clean Ta(110), surface Ta atom (bonded to 10 Ta, and to Cl of the adsorbate; 0.1 Å above the adsorbate-free surface's top heavy atom; one of 9 alike) beside the adsorbed product of the step TaCl5 → TaCl4* + Cl*, 0.81 nm⁻² coverage; r2SCAN on r2SCAN+rVV10 geometries (remark: the product may have lower forms); net Bader charge of the tantalum atom in the ground state 0.11 e; Bader charge on Ta in the core-hole state, including the charge of the hole -0.57 e; peak-to-peak variation of the initial-state tantalum 4f7/2 shift among like atoms 0.33 eV
distorted, bare (100) slab of cubic TaN, surface Ta atom (bonded to 5 N, and to N of the adsorbate; 0.6 Å below the adsorbate-free surface's top heavy atom) beside intact adsorbed NH3, 0.65 nm⁻² coverage; r2SCAN on r2SCAN+rVV10 geometries (remark: the thin slab distorts; the surface is metastable, as it has a lower form); net Bader charge of the tantalum atom in the ground state 1.87 e; Bader charge on Ta in the core-hole state, including the charge of the hole 1.37 e